Q: What does DFT-LDA give for TiMoN₂ (titanium molybdenum nitride) (P6̄m2, #187) (uniaxial [0001] strain of +0.5%)?
A: The calculated band-gap energy is 0.00 eV.

Task: estimate the HSEsol result for Na₃GaF₆ (sodium gallium fluoride) (Fm3̄m, #225).
Answer: calculated band-gap energy 7.79 eV